Simulation summary

r2SCAN on HSE06 geometries predicts that Ge on Y's site next to N on O's site in cubic Y2O3 in Ia-3 (charge +3, spin 1/2, on the Y site with 6 O at a mean 2.28 Å, about C1 symmetry, nucleus: O with 1 Ge at 1.94 Å and 3 Y at 2.34 to 2.40 Å, 2.87 Å from the atom with the most spin) (remark: in a test radical the isotropic part was over 25% off the all-electron value) has a ¹⁷O Fermi contact term of -8.74 MHz and a ¹⁷O dipolar hyperfine coupling T (A∥ = a_iso + 2T) of -4.02 MHz.
r2SCAN+rVV10 predicts that the reaction C2H2(g) → C2H2* (addition to dangling bonds; one C atom bonds to each site) at two top atoms that face each other across a trough (bare C and bare C) on otherwise H-passivated C(110) diamond surface (slab model with a 1.07 nm² lateral cell) has a C–C interatomic distance in the product geometry, shorter of the two new bonds of 1.51 Å and a product C-C bond distance (longer of the two bonds formed) of 1.51 Å.
harmonic transition-state theory on RPBE//rev-vdW-DF2 gives the reaction Ni(tmeda)Cl2* → Ni(CH3N(CH3)CH2CHN(CH3)CH3)Cl2* + H* on Al/Ni-terminated NiAl(110) precovered with 3.0 CH3CH(CH2)CH3 per nm² (1.64 nm² cell, tmeda: tetramethylethylenediamine) (remark: the layer rearranges into a higher form than its reference, and a lower one may exist; may be too fast, as any rise to the separated fragments isn't counted; may be bound too weakly, as this method favours another spin; the reactant is unbound in this method, so this means little) a base-10 logarithm of the forward reaction rate constant in s⁻¹ at 200 °C of -24.8, a base-10 logarithm of the forward reaction rate constant in s⁻¹ at 300 °C of -18.3 and a base-10 logarithm of the forward reaction rate constant in s⁻¹ at 400 °C of -13.8.
harmonic transition-state theory on optB88-vdW//rev-vdW-DF2 gives the dissociation of adsorbed CH3CH(CH3)OH into adsorbed CH3C(CH3)OH and H on CO-precovered Ru(0001) (9.8 CO per nm²) (slab area 1.02 × 10⁻¹⁴ cm² per cell) (remark: the same calculation in rev-vdW-DF2 missed its lab check on clean surfaces' barriers; the barrier may be too high, as the path starts above the reactants' lowest state; the barrier may be too low, as DFT didn't follow the whole path; any barrier to entering the layer is left out; may be too fast, as any rise to the separated fragments isn't counted) a log10 of the probability of reaction per impinging gas molecule at 300 °C, provided the layer does not block it of -4.4.
HSE gives Mn on Ga's site next to O on N's site in wurtzite GaN in P63mc (in its lowest form at each charge) (remark: the pair may not be bound; not checked against measurements) a defect level E(+2/+1) − Ev, hydrostatic strain with ΔV/V₀ = -1.5% of 0.298 eV, a defect level E(+2/+1) − Ev, hydrostatic strain with ΔV/V₀ = +1.5% of 0.284 eV, a (+2/+1) charge transition level above the VBM at -2% biaxial strain in the (001) plane of 0.302 eV, a (+2/+1) charge transition level above the VBM at +2% biaxial strain in the (001) plane of 0.145 eV, a CTL (+2/+1) from the valence band edge at -1% strain, [100] uniaxial loading, most favourable orientation of 0.286 eV and a CTL (+2/+1) from the valence band edge at +1% strain, [100] uniaxial loading, most favourable orientation of 0.260 eV.
HSE gives the Cr(La) defect in hexagonal lanthanum sesquioxide (net magnetization 3 μB (q = 0), 4 μB (q = -1)) (remark: such energies were too low in their lab check) a vertical luminescence energy for conduction-band electron capture, initial defect charge 0 of 0.39 eV and a vertical photoionisation energy for electron release from charge state -1 of 4.01 eV.
LAK on r2SCAN geometries gives an O atom (bonded to 3 In and 1 Zn; 3.35 Å from the defect) at an O vacancy (charge 0; the missing O was bonded to 4 In; nearest metals In at 1.8 Å, In at 1.9 Å, In at 2.3 Å, In at 2.8 Å and Zn at 3.8 Å) in amorphous In-Ga-Zn oxide (In:Ga:Zn = 3:1:1) (remark: such values missed their lab check; a learned potential made the glass; the structure isn't a minimum in HSE06; includes a lasting rearrangement of the glass) a ¹⁷O C_Q of -1.95 MHz.
harmonic transition-state theory on r2SCAN+rVV10//rev-vdW-DF2 gives the dissociation of adsorbed CH3CH(CH)N into adsorbed CH3C(CH)N and H on the Co/Si-terminated CoSi2(110) surface (remark: the same calculation in rev-vdW-DF2 missed its lab check on barriers) a base-10 logarithm of the forward reaction rate constant in s⁻¹ at 200 °C of 8.0, a base-10 logarithm of the forward reaction rate constant in s⁻¹ at 300 °C of 9.0, a base-10 logarithm of the forward reaction rate constant in s⁻¹ at 400 °C of 9.7 and a log10 of the reverse rate constant in s⁻¹ at 300 °C, per site at unit coverages of 5.9.
RPBE on r2SCAN geometries gives Pd diffusing interstitially in zirconium in P63/mmc (remark: not checked against measurements) a formation energy of the highest transition state for Pd migration, referenced to bulk Pd of 1.03 eV.
HSE06 ΔSCF gives a Ga atom (bonded to 4 N at 1.88 to 2.34 Å; 2.0 Å from the defect's centre; 0.9 Å into the GaN from the interface at the N face (000-1) of GaN) at interstitial H (charge +1; 2.8 Å into the GaN from the interface at the N face (000-1) of GaN) in a stack of pseudomorphic Al0.25Ga0.75N on GaN(0001) (remark: atoms' shifts narrowly missed their lab check; one small model of the interface; the alloy is an ordered stand-in) a Ga 2p XPS chemical shift relative to the average binding energy inside defect-free GaN of 1.11 eV.
ωB97M-V/SMD//B3LYP-D4 gives the second transition state in the aqueous cleavage of the B-O bond of B(OH)2-OSi(OH)3 (a cluster model of borosilicate glass) by acid hydrolysis with H3O⁺ (6 further explicit waters, etchant at 1 mol/L, associative path; at this point: 2 H transfers) a B-O WBO (bond to leaving group) of 0.64, a net atomic charge of the boron centre from intrinsic atomic orbitals of 0.90 e and a charge of the departing O atom in the intrinsic atomic orbital basis of -0.80 e.
DD-PBE0 on HSE06 geometries gives the S(O) defect in ordered Hf0.5Zr0.5O2 in Pc (polar orthorhombic phase, Hf and Zr in alternate (001) planes, charge -1, spin 1/2, on the O site with 1 Hf and 2 Zr at a mean 2.11 Å, about C1 symmetry, nucleus: S with 2 Zr at 2.37 to 2.41 Å, 2 Hf at 2.47 to 3.00 Å and 2 O at 2.62 to 2.72 Å, part of the defect, 2.37 Å from the atom with the most spin) an e²Qq/h of ³³S of -7.42 MHz and a N↑ − N↓ in the atom's Voronoi cell of 0.012 electrons.
ωB97M-V/SMD//B3LYP-D4 with 12 explicit outer waters predicts that the solution-phase equilibrium [Co(C3H4N2)2(H2O)4]²⁺ ⇌ [Co(C3H4N2)2(OH)(H2O)2]⁺ + H⁺ + H2O (solvent: water) (ligand, in any protonation state: imidazole) (remark: this method missed its lab check; the method's mean absolute error on like measurements is 1.6 log units) has an acidity constant pK_a at 25 °C of 10.7 and a standard reaction free energy ΔG° at 25 °C of 60.9 kJ mol⁻¹.
GGA-PBEsol predicts that the Si atom adsorbed on the Si-terminated (112) surface of MoSi2 (space group C11b) (lowest-energy displacement pattern found for the top atoms in the termination's own unit cell) (remark: not checked against measurements; may depend on the cell's size; this form of the face wouldn't be stable in equilibrium; may not be converged with the cell's size) has an effective formation energy with chemical potentials set by the stoichiometric bulk crystal at 300 °C of 0.14 eV.
ωB97M-V/SMD//B3LYP-D4 gives aqueous germanium–hydrogen bond oxidation in the Ge(GeH3)(SiH3)2–H cluster model of SiGe with H2O2 as the oxidant (concerted oxidation with 3 additional explicit waters, etchant concentration 1 mol L⁻¹) (remark: this method missed its lab check; B3LYP-D4 and ωB97M-V disagree, so the saddle may be misplaced; probably too high, as this functional overestimates saddles with a long O-O bond; ωB97M-V's barriers for Ge and SiGe are far above those from measured etch rates) an electronic part (gas phase) of the Gibbs activation barrier at 25 °C of 78.8 kJ mol⁻¹, an implicit-solvent correction to the activation free energy at 25 °C of 35.3 kJ mol⁻¹, a ΔZPVE term in ΔG‡ (25 °C) of -5.8 kJ mol⁻¹, a thermal enthalpy correction to ΔG‡ (excluding ZPE) at 25 °C of 1.4 kJ mol⁻¹ and an entropic contribution (−TΔS‡) to the Gibbs free energy of activation at 25 °C of 50.0 kJ mol⁻¹.
r²SCAN predicts that Ru substitution for Al at the coincidence-lattice interface between RuAl(110) and O-terminated α-quartz SiO2(0001) (most open Al site occupied by an antisite, 1 antisite/1.26 nm², supercell of 10:6 surface cells, relative rotation 0°, strain in SiO2 1.1% and -1%) (remark: not checked against measurements; an idealized interface, with no sites tried inside the SiO2; the partner has distorted; the host has moments that may be an artifact; the interface was relaxed in a higher electronic state) has a ΔE_seg from a substitutional site in bulk RuAl (negative = attractive) of 0.39 eV.
r²SCAN gives oxygen vacancy (V_O) close to the interface between amorphous La2O3 and amorphous HfO2 (0.5 Å into the amorphous HfO2 from interface 1, total charge 0, reaction: the O vacancy + H2 → 2 H on its cations) (remark: one path at one site in one model; may include a change elsewhere in the stack; a lower spin state wasn't relaxed; not checked against measurements) a reverse energy barrier of 3.41 eV.
RPBE on rescaled r2SCAN geometries gives N trapped at a vacancy of Si in NiSi2 in Fm-3m (N next to 3 Si and 1 Ni, including the vacancy's formation, N taken from N2 gas, removed Si referred to the pure element) (remark: not checked against measurements) a heat of solution without zero-point correction of 2.25 eV and a solution energy with zero-point vibrational energy (ZPVE) evaluated at the r2SCAN level of 2.29 eV.
r2SCAN with half a core hole gives an O atom (neighbours Ga at 2.02 Å (which has 5 O), In at 2.07 Å (5 O), In at 2.11 Å (5 O), Ga at 2.20 Å (5 O); 2.73 Å from the defect) at an O vacancy (charge 0; the missing O was bonded to 2 In and 2 Ga; nearest metals Ga at 1.5 Å, In at 1.9 Å, In at 2.3 Å, Ga at 2.5 Å and Ga at 3.4 Å) in non-crystalline In-Ga oxide of metal composition In:Ga = 1:2 (smeared by 1 eV, energy axis anchored to the peak position measured for ZnO) (remark: not checked against measurements; a learned potential made the glass) an oxygen K-edge photoabsorption cross section at peak 1 of 3 of 0.93 Mb, an O K-edge XANES peak height (absolute cross section, 2nd of 3 peaks) of 0.83 Mb and an absolute height of the 3rd of 3 oxygen K-edge absorption peaks of 1.02 Mb.
optB88-vdW//rev-vdW-DF2 predicts that I loss from adsorbed ScI3 to give ScI2* and I* on the Al/Sc termination of Al3Sc(111) after preadsorption of 5.2 C2H5/nm² (slab area 1.16 × 10⁻¹⁴ cm² per cell) (remark: the same calculation in rev-vdW-DF2 missed its lab check on clean surfaces' barriers; the layer rearranges into a higher form than its reference, and a lower one may exist; getting through the layer probably has a higher barrier; only an estimate, as no saddle converged) has a forward activation barrier from the adsorbed reactant of 1.24 eV and a transition-state energy referenced to the vapour-phase reactant of -0.35 eV.
HSE06 on r2SCAN geometries predicts that a Ga atom (neighbours O at 1.81, 1.87 and 1.91 Å; nearest metal Zn at 3.00 Å; 1.74 Å from the defect) with the most spin in its sphere at an O vacancy (charge +1; the missing O was bonded to 2 Ga and 1 Zn; nearest metals Ga at 1.7 Å, Ga at 1.8 Å, Zn at 2.1 Å, Zn at 3.1 Å and Ga at 3.3 Å) in non-crystalline Ga-Zn oxide of metal composition Ga:Zn = 2:1 (remark: not checked against measurements; a learned potential made the glass; this method's Ga and In couplings were 30 to 70% too small in two measured radicals; the isotropic part lacks core polarization; this form is never the stable one in HSE06) has an A_iso(⁶⁹Ga) of 1654 MHz, a principal hyperfine parameter Aii(⁶⁹Ga), smallest by absolute value of 1594 MHz, an intermediate-magnitude principal value of the ⁶⁹Ga hyperfine tensor of 1595 MHz and a largest-magnitude ⁶⁹Ga A-tensor principal component of 1772 MHz.
r2SCAN+rVV10//rev-vdW-DF2 gives O3* → O2* + O* on EtCp-precovered Ir(111) (1.2 EtCp/nm²) (slab area 1.61 × 10⁻¹⁴ cm² per cell) (remark: the same calculation in rev-vdW-DF2 missed its lab check on clean surfaces' barriers; an adsorbed state may be short-lived; it may split as it lands; no saddle, as the path falls straight to the products) a ΔE_max of the proposed path vs. adsorbed reactant of 0.07 eV.
r²SCAN predicts that a free-standing 0.85 nm diameter [2-1-10] nanowire of Al3Ir in P63/mmc (16 atoms per repeat, as Al12Ir4) (remark: partly reconstructed from the ideal cut) has an average bond length change upon relaxation from the ideal cut of -2.5 % and a maximum wire width measured from nucleus to nucleus of 7.5 Å.
r2SCAN+rVV10 gives the etch step *NH + HCl(g) → Cl (held as an anion, near the surface but with no covalent bond to it) + *NH-H (HCl splitting its H-Cl bond) on slab of AlN(10-10) with one NH2 adsorbed at each top-layer Al site and one H at each top-layer N site (simulation box with 0.93 nm² in-plane area) a pre-reaction highest occupied energy level of the slab with respect to vacuum of -5.28 eV and a lowest unoccupied level of the slab relative to the vacuum level before reaction of -1.14 eV.